Formula & Symmetry & System & Method & Result \\
\hline
Ni3AuCu2Sn2 & Pm & +2.4% biaxial strain in the (001) plane & DFT-PBEsol & D(E) averaged from about 0.2 eV below to about 0.2 eV above EF 0.540 states/eV per atom; strain energy Es 9.423 meV atom⁻¹; average in-plane normal stress (+ tensile, − compressive) 4.476 GPa \\
Zr2V3W4Mo & Cmm2 & +3% uniaxial strain along [010] & DFT-r2SCAN & D(E) averaged from about 0.2 eV below to about 0.2 eV above EF 0.882 states/eV per atom; strain energy Es 9.260 meV atom⁻¹; tension-positive uniaxial stress 6.593 GPa \\